Simulation summary

crystal; space group; case; method; remark; result
cubic Y2O3; Ia-3; Al on Y's site next to Ge on Y's site, charge +1, on the Y site with 6 O at 2.28 Å and the Y site with 6 O at 2.25 to 2.33 Å; r2SCAN; -; "Bader partial charge q on one oxygen atom lying 3.8 Å from the defect center -1.41 e; Bader partial charge q on one yttrium atom lying 4.3 Å from the defect center 2.22 e; 2-atom average of the Y net atomic charge (Bader) at 4.6 Å from the defect center 2.20 e; 2-atom average of the Y net atomic charge (Bader) at 5.2 Å from the defect center 2.20 e"
bare, unpassivated (-111) surface of the monoclinic polymorph of ZrO2; -; "surface O atom (bonded to 3 Zr, and to Si of the adsorbate; 0.5 Å below the adsorbate-free surface's top heavy atom) beside intact adsorbed SiH2(NHtBu)2, surface concentration Γ = 0.75 nm⁻²"; r2SCAN on r2SCAN+rVV10 geometries; -; "net Bader charge of the oxygen atom in the ground state -1.50 e; Bader charge of O with the core hole (hole charge included) -0.91 e"
bare, unpassivated (001) surface of the monoclinic polymorph of HfO2; -; "surface O atom (bonded to 2 Hf, and to C of the adsorbate; 0.2 Å below the adsorbate-free surface's top heavy atom) beside intact adsorbed CO2, surface concentration Γ = 0.95 nm⁻²"; r2SCAN on r2SCAN+rVV10 geometries; the surface is metastable, as it has a lower form; "net Bader charge of the oxygen atom in the ground state -1.27 e; Bader charge of O with the core hole (hole charge included) -0.74 e"
HfZrO4; Pc; Al on Zr's site next to La on Hf's site, polar orthorhombic phase, Hf and Zr in alternate (001) planes, charge -2; r2SCAN; -; "q_Bader(O) at 3.1 Å from the defect centre (mean of 2 atoms, higher-valued of 2 distinct sets there) -1.34 e; Bader partial charge q on one oxygen atom lying 3.2 Å from the defect center -1.32 e; Bader partial charge q on one oxygen atom lying 3.4 Å from the defect center -1.43 e; Bader partial charge q on one oxygen atom lying 3.6 Å from the defect center -1.42 e; Bader partial charge q on one hafnium atom lying 3.6 Å from the defect center 2.62 e; Bader partial charge q on one oxygen atom lying 4.0 Å from the defect center -1.33 e"
(0001) face of wurtzite-structure ZnO after hydroxylation, carrying 5.6 OH bridges per nm²; -; "surface O atom (bonded to Zn, and to Si of the adsorbate; accepting an H bond from O; 0.6 Å above the adsorbate-free surface's top heavy atom) beside reacted SiH2I2 (split into SiH2 (on O) and 2 × I (on Zn)), surface concentration Γ = 0.92 nm⁻²"; r2SCAN on r2SCAN+rVV10 geometries; "the slab has an unscreened polarization field; other products may be lower"; "net Bader charge of the oxygen atom in the ground state -1.51 e; Bader charge of O with the core hole (hole charge included) -0.87 e"
clean Cu(111); -; "O atom (bonded to H and C; donating an H bond to O) of intact adsorbed 2,2,6,6-tetramethyl-3,5-heptanedione (enol), surface concentration Γ = 0.67 nm⁻²"; r2SCAN on r2SCAN+rVV10 geometries; -; "net Bader charge of the oxygen atom in the ground state -1.24 e; Bader charge of O with the core hole (hole charge included) -0.79 e; core-hole-induced increase in the adsorbate's Bader electron count (overestimates CT) 0.60"
c-indium(III) oxide; -; oxygen interstitial adjacent to a zirconium atom occupying an indium lattice site (O_i–Zr_In), q = -1, 6-fold coordinated In site, host In–O bond lengths 2.13–2.23 Å; r2SCAN; -; "Bader partial charge q on one oxygen atom lying 3.3 Å from the defect center -1.31 e; 2-atom average of the O net atomic charge (Bader) at 3.4 Å from the defect center -1.28 e; Bader partial charge q on one indium atom lying 3.5 Å from the defect center 1.93 e; Bader partial charge q on one oxygen atom lying 3.6 Å from the defect center -1.29 e"
tetragonal stannous oxide; -; yttrium atom occupying a tin lattice site adjacent to an yttrium atom occupying a tin lattice site (YSn–YSn), q = 0; r2SCAN; -; "Bader partial charge q on one oxygen atom lying 0.9 Å from the defect center -1.42 e; Bader partial charge q on one tin atom lying 1.8 Å from the defect center 1.24 e; Bader partial charge q on one oxygen atom lying 2.1 Å from the defect center -1.34 e; Bader partial charge q on one oxygen atom lying 3.1 Å from the defect center -1.34 e; Bader partial charge q on one oxygen atom lying 3.3 Å from the defect center -1.34 e; Bader partial charge q on one oxygen atom lying 3.4 Å from the defect center -1.36 e"
hydroxyl-terminated hexagonal La2O3(0001) with a surface OH density of 10.0 nm⁻²; -; "surface O atom (bonded to H and 2 La, and to Ta of the adsorbate; donating an H bond to O; 0.1 Å above the adsorbate-free surface's top heavy atom) beside the adsorbed product of the step O-H* + Ta(NMe2)5 → O-Ta(NMe2)4* + HNMe2, surface concentration Γ = 0.83 nm⁻²"; r2SCAN on r2SCAN+rVV10 geometries; "one of several forms of this termination; the surface is metastable, as it has a lower form; the product may have lower forms"; net Bader charge of the oxygen atom in the ground state -1.32 e
C-type scandia; -; zirconium atom occupying a scandium lattice site (ZrSc), q = -1, 6-fold coordinated Sc site, host Sc–O bond lengths 2.08–2.16 Å; r2SCAN; -; "3-atom average of the O net atomic charge (Bader) at 2.1 Å from the defect center -1.38 e; 2-atom average of the O net atomic charge (Bader) at 2.2 Å from the defect center -1.39 e; Bader partial charge q on one oxygen atom lying 2.4 Å from the defect center -1.39 e; Bader partial charge q on one scandium atom lying 3.2 Å from the defect center 2.06 e; 3-atom average of the Sc net atomic charge (Bader) at 3.3 Å from the defect center 2.06 e; average Bader charge of 3 Sc atoms 3.4 Å from the defect center (lower-valued of 2 types at that distance) 1.94 e"
Ti3SiC2; P63/mmc; interstitial O, another low site, O next to 3 Si and 2 Ti, 1.77 Å from the nearest ideal Si site; r2SCAN; -; "Bader charge on O -1.70 e; oxygen atomic volume V from Bader partitioning 10.7 Å³"
monoclinic HfO2(010) between W(110) electrodes with 5.6 more O per nm²; -; "O atom (bonded to 1 W at 2.10 Å and 2 Hf at 2.13 to 2.17 Å; 2.5 Å from the defect's centre; 2.2 Å into the monoclinic HfO2(010) from the electrode's outer plane) at an O vacancy (3.9 Å into the monoclinic HfO2(010) from the electrode's outer plane) in a stack"; r2SCAN; "one small model of the interface; includes a wider rearrangement of the stack"; "ground-state net Bader charge on the oxygen atom -1.31 e; electron accumulation on the atom upon its core ionization, counted over bands within approx. 1 eV of the Fermi level -0.02"
SiO2(101) (α-cristobalite, single SiOH: 4.9 nm⁻²); -; "O atom (in C3H9O4Si; bonded to H and O; donating an H bond to O) of the adsorbed product of the step O-SiHMe(OEt)* + O3 → O-SiMe(OEt)(OOOH)* (earlier: SiHMe(OEt)2 binds at O-H and loses OEt as EtOH), surface concentration Γ = 0.61 nm⁻²"; r2SCAN on r2SCAN+rVV10 geometries; the product may have lower forms; net Bader charge of the oxygen atom in the ground state -0.62 e
zirconium disilicide (ZrSi2); Cmcm, no. 63; O_i diffusion, at the top of the highest barrier on the 3D diffusion pathway, 1 Si and 2 Zr neighboring O; r2SCAN; -; "Bader charge on O -1.59 e; oxygen atomic volume V from Bader partitioning 10.3 Å³"
rutile germania; P42/mnm, no. 136; oxygen vacancy adjacent to an antimony atom occupying a germanium lattice site (VO–SbGe), q = +1; r2SCAN; the vacancy's electrons may be shared out unevenly; "3-atom average of the O net atomic charge (Bader) at 2.9 Å from the defect center -1.28 e; 2-atom average of the O net atomic charge (Bader) at 3.3 Å from the defect center -1.27 e; Bader partial charge q on one oxygen atom lying 3.5 Å from the defect center -1.27 e; Bader partial charge q on one germanium atom lying 3.8 Å from the defect center 2.59 e; Bader partial charge q on one oxygen atom lying 4.1 Å from the defect center -1.30 e; Bader partial charge q on one oxygen atom lying 4.4 Å from the defect center -1.31 e"
adsorbate-free β-Ga2O3(010); -; "surface O atom (bonded to 2 Ga, and to B of the adsorbate; level with the adsorbate-free surface's top heavy atom) beside reacted BCl3 (split into BCl2 (on Ga and O) and Cl (on Ga)), surface concentration Γ = 0.73 nm⁻²"; r2SCAN on r2SCAN+rVV10 geometries; "the surface is metastable, as it has a lower form; other products may be lower"; "net Bader charge of the oxygen atom in the ground state -1.44 e; Bader charge of O with the core hole (hole charge included) -0.87 e"
bare In0.5Ga0.5As(110); -; O atom (bonded to Ru, and to 2 In of the surface) of intact adsorbed RuO4, coverage 0.69 per nm²; r2SCAN on r2SCAN+rVV10 geometries; "the alloy is an ordered stand-in; a bond of the surface opens"; net Bader charge of the oxygen atom in the ground state -1.05 e
vanadium aluminum carbide (V2AlC); P63/mmc, no. 194; O_i diffusion, top of the 3D migration barrier, 6-fold V-coordinated O, host C off-lattice; r2SCAN; -; "Bader charge on O -1.37 e; oxygen atomic volume V from Bader partitioning 8.5 Å³"
rhombohedral LaAlO3; R-3c; Bi on Al's site, charge +2; r2SCAN; -; "6-atom average of the O net atomic charge (Bader) at 2.0 Å from the defect center -1.37 e; 8-atom average of the La net atomic charge (Bader) at 3.4 Å from the defect center 2.15 e; 2-atom average of the Al net atomic charge (Bader) at 3.9 Å from the defect center 2.52 e"
hydroxylated rutile SnO2(110) with 4.7 terminal and 4.7 bridging OH per nm²; -; "surface O atom (bonded to H and Sn, and to Ga of the adsorbate; 0.1 Å above the adsorbate-free surface's top heavy atom; one of 2 alike) beside the adsorbed product of the step O-H* + O-GaEt2* → (O)2GaEt* + C2H6 (earlier: GaEt3 binds at O-H and loses Et as C2H6), surface concentration Γ = 0.78 nm⁻²"; r2SCAN on r2SCAN+rVV10 geometries; the product may have lower forms; "net Bader charge of the oxygen atom in the ground state -1.26 e; Bader charge of O with the core hole (hole charge included) -0.98 e; highest minus lowest initial-state O 1s core-level shift (CLS) among like atoms 0.15 eV"
hydroxylated anatase TiO2 (001) facet with 4.7 singly coordinated OH groups per nm²; -; "O atom (bonded to H and C; donating an H bond to O) of intact adsorbed EtCOOH, surface concentration Γ = 0.78 nm⁻²"; r2SCAN on r2SCAN+rVV10 geometries; the real surface's full reconstruction is left out; "net Bader charge of the oxygen atom in the ground state -1.23 e; Bader charge of O with the core hole (hole charge included) -0.70 e; core-hole-induced increase in the adsorbate's Bader electron count (overestimates CT) 0.20"